Simulation summary

Crystal & Symmetry & System & Theory & Result \\
\hline
FeNi$_{5}$ & P4/mmm & - & PBEsol & average DOS within approximately ±0.2 eV of the Fermi level 1.283 states/eV per atom; spin polarisation near the Fermi level -70.68 %; arithmetic mean of the Voigt and Reuss shear moduli 104.6 GPa; Hill-averaged Young's modulus 270.9 GPa; elastic modulus C$_{11}$ 394.0 GPa; elastic modulus C$_{12}$ 82.12 GPa \\
MgScS$_{2}$ & R$\bar{3}$m & (11$\bar{2}$0)-oriented surface, slab thickness = 5.4 Å & mBEEF & average DOS within approximately ±0.2 eV of the Fermi level 0.603 states/eV per atom \\
MgZrCo$_{2}$ & Fm$\bar{3}$m & (110)-oriented surface, slab thickness = 6.5 Å & HSEsol+SOC & average DOS within approximately ±0.2 eV of the Fermi level 0.584 states/eV per atom \\
BaRhPdSb2 & P4/nmm & (100) surface, 9.4 Å film & optB88-vdW & average DOS within approximately ±0.2 eV of the Fermi level 0.708 states/eV per atom \\